{"formula": "triclinic Mg₈Hg₃SnSe₁₂", "sg": "P1", "case": "(1 -1 4) surface plane", "xc": "r2SCAN", "surface energy per unit area [J m⁻²]": 0.4}